- C10H12Cl2CuN4O2 (P-1, no. 2): r2SCAN+rVV10 effective mass of holes at an angle of 3° to [1−10] 4.7 m₀
- SrHgZn2F8 (I-4, no. 82): r²SCAN mh* (ab plane) 4.0 m₀, mh* along c 8.8 m₀
- Tl2MnPdBr6 (C2/m, no. 12): r2SCAN+U+rVV10 effective mass of holes at an angle of 11° to [101] 3.6 m₀, hole effective mass along b 6.2 m₀, valence-band hole effective mass at an angle of 29° to c 9.0 m₀
- AcON (C2/m): r²SCAN hole effective mass along b 0.83 m₀, hole eff. mass (18° from a) 2.3 m₀, mh* (18° from c*) 7.1 m₀
- C12H8Hg2I4N6 (P-1, no. 2): r2SCAN+rVV10 hole effective mass at 12° from the normal to the ac plane 0.84 m₀, effective mass of holes at an angle of 16° to [101] 4.2 m₀, effective mass of holes at an angle of 8° to [10−1] 7.5 m₀
- K2TlInBr6 (R3, no. 146): r2SCAN+rVV10 mh* (ab plane) 1.8 m₀, mh* along c 1.4 m₀
- europium aluminum borate (C2, no. 5): r²SCAN hole effective mass along b 5.1 m₀, valence-band hole effective mass at an angle of 24° to c 6.3 m₀, effective hole mass along a direction tilted 24° from the normal to the b–c plane 15 m₀
- K2Zn2CrSe4 (C2/m, no. 12): r2SCAN+rVV10 hole eff. mass (9° from a) 6.6 m₀, hole effective mass along b 28 m₀, mh* (9° from c*) 41 m₀
- ZnHfCl6 (P-31c, no. 163): r2SCAN+rVV10 mh* (ab plane) 4.1 m₀, mh* along c 14 m₀
- cadmium(II) bromide (R-3m, no. 166): r2SCAN+rVV10 mh* (ab plane) 2.6 m₀, mh* along c 3.0 m₀
- RbTlFe2Br8 (P-1, no. 2): r2SCAN+U+rVV10 effective mass of holes at an angle of 7° to [11−1] 2.6 m₀, effective mass of holes at an angle of 17° to [1−10] 3.3 m₀, effective mass of holes at an angle of 22° to [111] 18 m₀
- Cs2UNp2S6 (C2/m, no. 12): r2SCAN+rVV10 hole effective mass along b 1.0 m₀, mh* along a 1.1 m₀